Computed values

crystal; space group; theory; result
In4AlN2As3; R3m, no. 160; r2SCAN; energy of formation -0.18 eV/atom
Co2RhAl3; Cmmm, no. 65; HSE06; volume 11.8 Å³/atom